First-principles data

r²SCAN ΔSCF on r²SCAN+rVV10 geometries predicts that a surface C atom (bonded to 3 H, and to Xe of the adsorbate; 2.0 Å above the adsorbate-free surface's top heavy atom) beside reacted XeF2 (split into CH3FXe (with CH3 from the slab, with no bond to the surface) and F (on Si)) on α-cristobalite SiO2(101) with 4.9 Si-CH3 per nm² (coverage 0.61 per nm²) (remark: its lab check passed, but had no case like this; other products may be lower) has a core-level C 1s binding energy (from the vacuum level of the adsorbate-free surface, calibrated to one measured line) of 290.43 eV.

RPBE ΔSCF on r²SCAN+rVV10 geometries predicts that a C atom (bonded to 2 F and C, and to Ru of the surface; C-F 1.35 to 1.48 Å, C-C 1.50 Å, C-surface Ru 2.10 Å) of intact adsorbed hexafluorobutadiene on bare Ru(0001) (coverage 0.99 per nm²) (remark: its lab check passed, but had no case like this) has a core-level C 1s binding energy (from the Fermi level, calibrated to one measured line) of 287.11 eV.

PBEsol ΔSCF on r²SCAN+rVV10 geometries gives a C atom (in C2H3O; bonded to 3 H and C) of reacted acetic acid (split into C2H3O (on Hf and O) and OH (on Hf)) on clean (001)-oriented monoclinic HfO₂ surface (areal coverage of 0.95 per square nanometer) (remark: its lab check passed, but had no case like this; the surface is metastable, as it has a lower form; other products may be lower) a core-level C 1s binding energy (from the vacuum level of the adsorbate-free surface, calibrated to one measured line) of 291.07 eV.